We ran HISS on oxygen vacancy (V_O) close to the interface between amorphous Al2O3 and amorphous SiO2 (0.5 Å into the amorphous SiO2 from interface 1, at a site bonded to 1 Al + 1 Si) (remark: one site in one model; a metastable level in HSE06; the same calculation in HSE06 missed its lab check) and found that its E_t − E_v (+2/+1), a-Al2O3 is 3.39 eV and its E_t − E_v (+1/0), a-Al2O3 is 2.13 eV.